First-principles data

According to ωB97M-V//r2SCAN+rVV10, BCl3 adsorbed on amorphous Al2O3 with 7.2 F per nm² (coverage 0.90 per nm², intact) (remark: not checked against measurements; partly dissociated, with a bond stretched by over 18%; one small patch, and a learned potential made the glass; the surface is metastable, as it has a lower form; at best metastable, as a reacted form is lower in r2SCAN+rVV10; a bond of the surface opens) has an E_slab+ads − E_slab − E_ads,free of -1.50 eV.

At the rev-vdW-DF2//r2SCAN+rVV10 level, Mo(NtBu)2(NMe2)2 adsorbed on Si(100)-(2×1), with one Cl on each dimer atom (coverage 0.42 per nm², intact) (remark: not checked against measurements; the gap nearly closes, so it's sensitive to the cell and method) shows an E_slab+ads − E_slab − E_ads,free of -0.53 eV.

According to RPA@PBEsol//r2SCAN+rVV10, AlMe2Cl adsorbed on α-cristobalite SiO2(101) with 4.9 F per nm² (coverage 0.61 per nm², intact) (remark: not checked against measurements; counts from the monomer, though the vapour can be largely dimers) has an E_slab+ads − E_slab − E_ads,free of -0.44 eV.

According to vdW-DF2, AlMe2Cl adsorbed on TiN(111), with a full layer of NH in the places of the next N (coverage 1.08 per nm², intact) (remark: not checked against measurements; an idealized termination; counts from the monomer, though the vapour can be largely dimers; a bond of the surface opens) has an E_slab+ads − E_slab − E_ads,free of -0.93 eV.

At the r2SCAN+rVV10//rev-vdW-DF2 level, CH3I adsorbed on Al-terminated RuAl(100) (remark: the same calculation in rev-vdW-DF2 missed its lab check) shows a chemisorption or physisorption energy (negative if bound) of -0.50 eV and a formation energy relative to CH4(g), HI(g) and H2(g) of 0.23 eV.

At the r2SCAN+rVV10 level, hexafluorobutadiene adsorbed on Ru(0001), with a quarter layer of O in hcp hollows (2×2) (coverage 0.99 per nm², intact) (remark: not checked against measurements; at best metastable, as a reacted form is lower in r2SCAN+rVV10; a bond of the surface opens) shows an E_slab+ads − E_slab − E_ads,free of -2.32 eV.

At the RPBE-D3//r2SCAN+rVV10 level, O3 on fluorinated anatase-phase TiO2(101) with terminal and bridging F densities of 5.2 and 5.2 nm⁻² (coverage 0.86 per nm², intact) (remark: not checked against measurements) shows an E_slab+ads − E_slab − E_ads,free of -0.12 eV.

At the r2SCAN+rVV10 level, hexafluoroacetylacetone (enol) adsorbed on fluorinated monoclinic HfO2(001), with 7.6 bridging F per nm² (coverage 0.95 per nm², intact) (remark: not checked against measurements; one of several forms of this termination; the surface is metastable, as it has a lower form; at best metastable, as a reacted form is lower in r2SCAN+rVV10) shows an E_slab+ads − E_slab − E_ads,free of -1.38 eV.

According to RPBE-D3//r2SCAN+rVV10, N2O adsorbed on hydroxylated hexagonal La2O3(0001), with 10.0 OH per nm² (coverage 0.83 per nm², intact) (remark: not checked against measurements; one of several forms of this termination; the surface is metastable, as it has a lower form) has an E_slab+ads − E_slab − E_ads,free of -0.24 eV.

According to HSE06-D3//r2SCAN+rVV10, trisilylamine adsorbed on bare Si0.5Ge0.5(100), with buckled dimers (p(2×2)) (coverage 0.82 per nm², intact) (remark: the same calculation in r2SCAN+rVV10 missed its lab check; one random arrangement of the alloy; at best metastable, as a reacted form is lower in r2SCAN+rVV10) has an E_slab+ads − E_slab − E_ads,free of -1.40 eV.

According to rev-vdW-DF2, MoCl4 adsorbed on the Mo(110) surface precovered with 5.3 × 10^14 Cl atoms/cm² (1.12 nm² cell) (remark: this method missed its lab check on clean surfaces; the layer rearranges into a higher form than its reference, and a lower one may exist; it may split as it lands) has a chemisorption or physisorption energy (negative if bound) of -4.21 eV.

At the RPBE-D3//r2SCAN+rVV10 level, CO2 adsorbed on a free monolayer of MoS2 (coverage 0.72 per nm², intact) (remark: not checked against measurements) shows an E_slab+ads − E_slab − E_ads,free of -0.18 eV.

At the r2SCAN+rVV10 level, BMe3 adsorbed on bare cubic TaN(100), distorted (coverage 0.65 per nm², intact) (remark: this method missed its lab check; the thin slab distorts; the surface is metastable, as it has a lower form) shows an E_slab+ads − E_slab − E_ads,free of -1.45 eV.

According to rev-vdW-DF2, the cyclo[C(CH2)CHCHCHCH] surface species on iridium (111) (remark: this method missed its lab check) has a chemisorption or physisorption energy (negative if bound) of -3.74 eV and a ΔE_form (ref. CH4(g) and H2(g)) of 4.10 eV.

According to r2SCAN+rVV10//rev-vdW-DF2, CO on the Co/Si-terminated CoSi(100) surface at an initial Si adatom coverage of 15.4 nm⁻² (1.17 nm² cell) (remark: the same calculation in rev-vdW-DF2 missed its lab check on clean surfaces; the slab's lower magnetic state isn't used) has a chemisorption or physisorption energy (negative if bound) of -0.93 eV and a coverage-induced change in adsorption energy from the clean surface (positive if weaker) of 1.33 eV.

According to r2SCAN+rVV10//rev-vdW-DF2, Ni(CO)4 on the mixed aluminum/nickel-terminated NiAl (110) surface (remark: the same calculation in rev-vdW-DF2 missed its lab check) has a chemisorption or physisorption energy (negative if bound) of -0.79 eV and a formation energy (reference phases: Ni(s), CH4(g), H2O(g), H2(g)) of 8.53 eV.